{"compound": "TiNi3Ge2", "space_group": "P63/mmc", "system": "-2.4% uniaxial strain along [0001]", "method": "SevenNet-0 (machine-learned potential)", "strain energy E_s [meV atom⁻¹]": 2.774, "longitudinal stress in uniaxial tension (+) or compression (−) [GPa]": -2.975}
{"compound": "ZrMnIrGe", "space_group": "F-43m", "method": "HISS", "lowest Γ-point phonon frequency excluding acoustic modes (imaginary reported as negative) [cm^-1]": 173.5}
{"compound": "BaSrNb4O12", "space_group": "P2/m", "system": "+2.4% biaxial strain in the (100) plane, other dimensions held", "method": "hybrid DFT (HSE06)", "calculated direct gap E_g,dir [eV]": 4.443, "experiment": "unstrained Ba0.5Sr0.5Nb2O6 (alloy, P4bm): smallest direct gap = 4.4 eV (photoelectrolysis quantum efficiency)"}
{"compound": "Zr4BN3", "space_group": "Pm-3m", "system": "at 8 GPa", "method": "hybrid DFT (HSE06)", "calculated energy band gap [eV]": 0.00}
{"compound": "Ba6Re2N6O", "space_group": "R-3", "system": "+0.8% biaxial strain in the (0001) plane", "method": "PET-OMat-S (machine-learned potential)", "strain energy E_s [meV atom⁻¹]": 1.070, "average in-plane stress (tensile positive) [GPa]": 0.902}
{"compound": "Cu2NbVO6", "space_group": "R3", "system": "-1.5% uniaxial strain along [0001]", "method": "hybrid DFT (HSE06)", "calculated energy band gap [eV]": 1.87}
{"compound": "Pd3Sn7", "space_group": "Im-3m", "method": "DFT-PBEsol", "heat of formation [eV/atom]": -0.33}
{"compound": "Sn6SSeTe4", "space_group": "Cm", "method": "MACE-MPA-0 (machine-learned potential)", "atomic volume [A^3/atom]": 35.6}
{"compound": "MgZr2Pt4Zn", "space_group": "R3m", "system": "R3m order with 50% unlike pairs", "method": "DFT-PBEsol", "atomic volume [A^3/atom]": 16.9}
{"compound": "Zr6Ge2N", "space_group": "P-31m", "system": "+2% biaxial strain in the (11-20) plane, other dimensions held", "method": "MS-B86bl", "calculated energy band gap [eV]": 0.00}
{"compound": "MnS2", "space_group": "P63mc", "system": "-3.6% biaxial strain in the (0001) plane", "method": "rev-vdW-DF2", "average in-plane stress (tensile positive) [GPa]": -3.192}
{"compound": "BiAs3Se6", "space_group": "P21/m", "system": "+1.5% biaxial strain in the (001) plane", "method": "B3LYP", "calculated direct gap E_g,dir [eV]": 1.703}
{"compound": "NbPt6Ga", "space_group": "P4/mmm", "method": "DFT (r2SCAN)", "C33 [GPa]": 340.9, "C44 [GPa]": 103.0, "ν_VRH": 0.338, "longitudinal wave speed c_L in a polycrystal [km s⁻¹]": 4.545, "v_t (polycrystal) [km s⁻¹]": 2.247, "Θ_D (elastic) [K]": 302.0}
{"compound": "Sr2AsBr", "space_group": "R-3m", "system": "on the lattice of Sr2AsCl", "method": "DFT-PBEsol", "Θ_D (elastic) [K]": 236.3}
{"compound": "Ti6Al3C2N", "space_group": "P6322", "system": "-1.5% biaxial strain in the (0001) plane", "method": "DFT-PBEsol", "DOS near E_F (about ±0.4 eV) [states/eV per atom]": 0.421, "strain energy E_s [meV atom⁻¹]": 6.543, "average in-plane stress (tensile positive) [GPa]": -4.932}
{"compound": "InGa3AlSb5", "space_group": "Cm", "system": "-1.5% uniaxial strain along [1-100]", "method": "DFT (r2SCAN)", "longest In bond length in the first coordination shell [angstrom]": 2.823, "⟨ε_⊥⟩ [%]": 0.362}